Simulation summary

reduced-density amorphous InGaZnO4 (ρ = 4.75 g cm⁻³), O atom (bonded to 1 In, 1 Ga and 1 Zn; 3.16 Å from the defect) at an O vacancy holding one H (charge -1; as H on metal; the missing O was bonded to 2 In and 1 Zn; nearest metals In at 2.1 Å, In at 2.1 Å, Zn at 2.2 Å, Zn at 2.7 Å and Zn at 3.6 Å); r2SCAN (remark: not checked against measurements; a learned potential made the glass; metals trap two of the electrons, and in HSE06 such forms are almost never as stable as charge +1; without the cell's charged background, about 0.2 eV higher per unit of positive charge; with the core hole its sign may differ); initial-state O 1s core-level binding energy shift relative to the O average in the defect-free film: 0.11 eV; initial-state contribution to the O 1s binding energy shift, referenced to the same atom with no defect present: -0.28 eV